copper(I) fluoride (I41/amd) | r²SCAN shifted to the HSE06 gap | theoretical energy difference ΔE (absorption onset minus band gap): 0.32 eV | direct-transition absorption onset at α = 10 × 10⁴ cm⁻¹: 3.22 eV | α at 589 nm (direct transitions only): 0.00 per μm | ideal PCE at 0.5 μm absorber thickness (direct transitions only): 5.4 %
dicesium lithium hexacyanochromate(III) (Fm-3m) | r²SCAN shifted to the HSE06 gap | direct-transition absorption onset at α = 10 × 10⁴ cm⁻¹: 4.87 eV | α at 589 nm (direct transitions only): 0.00 per μm | ideal PCE at 0.5 μm absorber thickness (direct transitions only): 0.0 %